{"compound": "amorphous InGaZnO4", "system": "O atom (neighbours Ga at 1.90 Å (which has 4 O), Ga at 2.00 Å (5 O), In at 2.11 Å (5 O), Zn at 2.25 Å (5 O)), defect-free, quenched sample 3, 1 eV broadening, energy scale calibrated to ZnO's measured peak", "method": "LAK with a full core hole on r2SCAN geometries", "remark": "such values missed their lab check; a learned potential made the glass", "O K-edge onset energy (σ = 0.25 Mb) [eV]": 532.49, "O K-edge XAS centroid (528–548 eV) [eV]": 538.55, "1st peak energy in O K-XANES (of 2 peaks) [eV]": 534.2, "O K-edge photoabsorption peak location (no. 2 of 2) [eV]": 537.7}